We ran HISS on interstitial hydrogen in amorphous In2O3 (Fermi level at the conduction band minimum, against ½H2) (remark: a learned potential made the glass; not checked against measurements) and found that its standard deviation among samples of the formation energy at the energetically most favorable site, charge +1 is 0.16 eV and its standard deviation σ over samples of the formation energy E_f(q = -1) at each sample's most stable site, with q = -1 limited to hydride geometries is 0.33 eV.